Calculated properties

r²SCAN predicts that Zr6NiAu2 (P-62m) has a 11 component of the elastic stiffness tensor in Voigt notation of 170 GPa, a 12 component of the elastic stiffness tensor in Voigt notation of 105 GPa, a 13 component of the elastic stiffness tensor in Voigt notation of 103 GPa, a 33 component of the elastic stiffness tensor in Voigt notation of 138 GPa and a 44 component of the elastic stiffness tensor in Voigt notation of 20.9 GPa. r²SCAN gives Au6Cu2Ge (C2/m, no. 12) a 46 component of the elastic stiffness tensor in Voigt notation of 0.7 GPa. r2SCAN+rVV10 gives BiLa4Sb2Se (P2/m, no. 10) a 46 component of the elastic stiffness tensor in Voigt notation of 20.1 GPa. r²SCAN predicts that Ge2LaMg3 (C2/m, no. 12) has a 44 component of the elastic stiffness tensor in Voigt notation of 31.4 GPa, a 55 component of the elastic stiffness tensor in Voigt notation of 29.2 GPa, a 66 component of the elastic stiffness tensor in Voigt notation of 38.8 GPa, a 15 component of the elastic stiffness tensor in Voigt notation of -2.8 GPa, a 25 component of the elastic stiffness tensor in Voigt notation of 10.3 GPa and a 35 component of the elastic stiffness tensor in Voigt notation of 3.1 GPa. r²SCAN gives BaCa4Co2N4 (P4/ncc, no. 130) a 11 component of the elastic stiffness tensor in Voigt notation of 111 GPa, a 12 component of the elastic stiffness tensor in Voigt notation of 46.0 GPa, a 13 component of the elastic stiffness tensor in Voigt notation of 43.3 GPa, a 33 component of the elastic stiffness tensor in Voigt notation of 155 GPa, a 44 component of the elastic stiffness tensor in Voigt notation of 29.5 GPa and a 66 component of the elastic stiffness tensor in Voigt notation of 38.0 GPa. r2SCAN+rVV10 gives C26H24CoN2O12 (P-1, no. 2) a 11 component of the elastic stiffness tensor in Voigt notation of 23.5 GPa, a 12 component of the elastic stiffness tensor in Voigt notation of 11.5 GPa, a 13 component of the elastic stiffness tensor in Voigt notation of 15.3 GPa, a 22 component of the elastic stiffness tensor in Voigt notation of 44.4 GPa, a 23 component of the elastic stiffness tensor in Voigt notation of 26.7 GPa and a 33 component of the elastic stiffness tensor in Voigt notation of 57.8 GPa. r2SCAN+U predicts that CuLa2MnO6 (C2/m, no. 12) has a 44 component of the elastic stiffness tensor in Voigt notation of 35.2 GPa, a 55 component of the elastic stiffness tensor in Voigt notation of 76.9 GPa, a 66 component of the elastic stiffness tensor in Voigt notation of 21.2 GPa, a 15 component of the elastic stiffness tensor in Voigt notation of -37.9 GPa, a 25 component of the elastic stiffness tensor in Voigt notation of -11.4 GPa and a 35 component of the elastic stiffness tensor in Voigt notation of -23.5 GPa. r²SCAN predicts that Al2Au3Pd2 (C2/m, no. 12) has a 46 component of the elastic stiffness tensor in Voigt notation of 0.5 GPa. r²SCAN gives Si2Y3Zn9 (Immm, no. 71) a 11 component of the elastic stiffness tensor in Voigt notation of 160 GPa, a 12 component of the elastic stiffness tensor in Voigt notation of 52.0 GPa, a 13 component of the elastic stiffness tensor in Voigt notation of 49.2 GPa, a 22 component of the elastic stiffness tensor in Voigt notation of 138 GPa, a 23 component of the elastic stiffness tensor in Voigt notation of 62.5 GPa and a 33 component of the elastic stiffness tensor in Voigt notation of 165 GPa. r2SCAN+rVV10 predicts that As4Sr3 (Fdd2, no. 43) has a 11 component of the elastic stiffness tensor in Voigt notation of 76.5 GPa, a 12 component of the elastic stiffness tensor in Voigt notation of 27.7 GPa, a 13 component of the elastic stiffness tensor in Voigt notation of 22.2 GPa, a 22 component of the elastic stiffness tensor in Voigt notation of 79.7 GPa, a 23 component of the elastic stiffness tensor in Voigt notation of 25.9 GPa and a 33 component of the elastic stiffness tensor in Voigt notation of 80.2 GPa. r2SCAN+U+rVV10 gives C4H4Mn3O10P2 (P-1, no. 2) a 44 component of the elastic stiffness tensor in Voigt notation of 17.6 GPa, a 55 component of the elastic stiffness tensor in Voigt notation of 43.8 GPa, a 66 component of the elastic stiffness tensor in Voigt notation of 18.6 GPa, a 14 component of the elastic stiffness tensor in Voigt notation of -4.4 GPa, a 15 component of the elastic stiffness tensor in Voigt notation of -0.8 GPa and a 16 component of the elastic stiffness tensor in Voigt notation of -7.7 GPa. r²SCAN predicts that Al4AuGe2La (R-3m, no. 166) has a 11 component of the elastic stiffness tensor in Voigt notation of 167 GPa, a 12 component of the elastic stiffness tensor in Voigt notation of 54.5 GPa, a 13 component of the elastic stiffness tensor in Voigt notation of 48.3 GPa, a 33 component of the elastic stiffness tensor in Voigt notation of 160 GPa, a 44 component of the elastic stiffness tensor in Voigt notation of 48.7 GPa and a 14 component of the elastic stiffness tensor in Voigt notation of 13.1 GPa.